Crystal & Space group & Case & Method & Remark & Result \\
\hline
the gas-phase dissociative ionization e⁻ + IrCp(CO)(PH3) → IrCp(PH3)⁺ + CO + 2 e⁻ & - & - & r²SCAN-D4//ωB97X-D3(BJ) & not checked against measurements & thermochemical threshold energy at 0 K 9.54 eV \\
elementary step H₂O* + * → OH* + H* on tetragonal WSi₂(112) with Si termination & - & - & harmonic transition-state theory on RPBE//rev-vdW-DF2 & - & log10 of the forward rate constant in s⁻¹ (200 °C) 8.5; log10 of the forward rate constant in s⁻¹ (300 °C) 9.1; log10 of the forward rate constant in s⁻¹ (400 °C) 9.5; log10 of the backward rate constant in s⁻¹ (300 °C, per site at unit coverages) -4.4; log10 of the reaction probability per collision from the gas (300 °C) -5.4 \\
beta-Si3N4 & P63/m & C on Si's site next to interstitial O, charge -1, spin 1/2, about C1 symmetry, nucleus: N with 3 Si at 1.74 Å, 2.77 Å from the atom with the most spin & HSE & this charge is never the stable one & isotropic ¹⁴N hyperfine coupling a 4.45 MHz; axial ¹⁴N hyperfine coupling b (A∥ = a + 2b) 3.08 MHz; quadrupole coupling eQVzz/h of ¹⁴N -2.07 MHz; field-gradient asymmetry η 0.12; net spin on the atom (in its Voronoi cell) 0.051 electrons; net s spin on the atom (in its PAW sphere) 0.002 electrons \\
Si(100)-(2×1), with one OH and one H on each dimer, and every OH on the same side of the row & - & O atom (in OH; bonded to H, and to Si of the surface; donating an H bond to O) of reacted H2O2 (split into 2 × OH (on Si)), coverage 0.85 per nm² & r²SCAN ΔSCF on r²SCAN+rVV10 geometries & other products may be lower & core-level O 1s binding energy (from the vacuum level of the adsorbate-free surface, calibrated to one measured line) 536.62 eV \\
scission of surface-bound CH₂CCHCCH into surface-bound CH₂CCH and CHC on Mo(111) & - & - & rev-vdW-DF2 & this method missed its lab check & activation barrier from the adsorbed reactant 0.63 eV; energy of the transition state relative to the gas-phase reactant -4.68 eV \\
dissociative ionization of gaseous WCl₅(SH) into WCl₄(SH) + Cl⁺ + 2 e⁻ by electron impact & - & - & ωB97M-V//ωB97X-D3(BJ) & not checked against measurements & thermochemical threshold energy at 0 K 14.56 eV \\
polar o-ZrO₂ with 6.25% of the cations replaced by Gd and 1.56% of the O sites left vacant as compensation & - & unstressed, a single quasi-random Zr₃₀Gd₂O₆₃ supercell, uniform P reversal in which polar and spacer layers trade places & r²SCAN+rVV10 & this method missed its lab check; real films switch at far lower fields & intrinsic coercive field from the path's steepest slope (forward) 4.9 MV/cm; intrinsic coercive field from the path's steepest slope (backward) 5.0 MV/cm \\
adlayer of ScCp on Sc/Si-terminated ScSi(010) (axes c < a < b) & - & 1.6 nm² surface supercell & RPBE//rev-vdW-DF2 & not checked against measurements; the program warned about an electronic state & mean formation energy per adsorbate (5.0 per nm², against Sc(s), CH4(g) and H2(g)) 6.11 eV \\